Computed values

According to rev-vdW-DF2//r2SCAN+rVV10, H2 adsorbed on a full inhibitor layer of pivalic acid (bound by tBuCOOH + OH* → C5H9O2* + H2O; 2.8 per nm²) on amorphous SiO2 with 4.1 OH per nm² (1.45 nm² cell) (remark: r2SCAN+rVV10 missed its lab check on layers' densities and losses; one patch of a glass that a learned potential made; the slab has a lower form) has an adsorption energy for molecular (undissociated) adsorption, negative if favorable of -0.13 eV.